r2SCAN run on anti-CdI2-type Ti₂O finished: N(E) within ~0.4 eV of EF = 0.360 states/eV per atom